Calculated properties

Rb3U2NpO9 (P-3m1) by r2SCAN+U → sizes of spin moments (with spin-orbit coupling, U) 0.87 μB, sizes of spin moments (with spin-orbit coupling, Np) 1.77 μB
Gd(IO3)3 (P21/c) by DFT-r2SCAN → sizes of spin moments (with spin-orbit coupling, Gd) 6.86 μB, net spin moment (with spin-orbit coupling) 6.97 μB per formula unit
Rb2TcIBr5 (I4mm) by r2SCAN+rVV10 → sizes of spin moments (with spin-orbit coupling, Tc) 2.20 μB
LiBaCeTe3 (No. 63) by r2SCAN+rVV10 → sizes of spin moments (with spin-orbit coupling, Ce) 1.04 μB
PaMoO5 (No. 15) by DFT-r2SCAN → sizes of spin moments (with spin-orbit coupling, Mo) 0.45 μB
HfTi2Pd2 (No. 139) by DFT-r2SCAN → sizes of spin moments (with spin-orbit coupling, Hf) 0.18 μB, net spin moment (with spin-orbit coupling) 0.26 μB per formula unit
CuPtWO6 (No. 7) by r2SCAN+U → sizes of spin moments (with spin-orbit coupling, Cu) 0.72 μB
Ca2ScPuO6 (No. 14) by r2SCAN+U → sizes of spin moments (with spin-orbit coupling, Pu) 2.58 μB, net spin moment (with spin-orbit coupling) 2.84 μB per formula unit
Sr2BeUS5 (Cmc21) by DFT-r2SCAN → sizes of spin moments (with spin-orbit coupling, U) 1.74 μB
Li2CrHf2S6 (No. 12) by DFT-r2SCAN → sizes of spin moments (with spin-orbit coupling, Cr) 3.32 μB
TaFe2Al5 (No. 139) by DFT-r2SCAN → sizes of spin moments (with spin-orbit coupling, Fe) 2.13 μB
PtRuO4 (I41md) by DFT-r2SCAN → sizes of spin moments (with spin-orbit coupling, Ru) 0.90 μB
ZrNi2Ir (No. 59) by DFT-r2SCAN → sizes of spin moments (with spin-orbit coupling, Ni) 0.31 μB, sizes of spin moments (with spin-orbit coupling, Ir) 0.16 μB, net spin moment (with spin-orbit coupling) 0.59 μB per formula unit
K2PaUS6 (No. 123) by r2SCAN+rVV10 → sizes of spin moments (with spin-orbit coupling, U) 1.06 μB
Au2TcBr6 (No. 15) by r2SCAN+rVV10 → sizes of spin moments (with spin-orbit coupling, Tc) 1.96 μB
MnSn3Te4 (Cmmm) by r2SCAN+rVV10 → sizes of spin moments (with spin-orbit coupling, Mn) 4.48 μB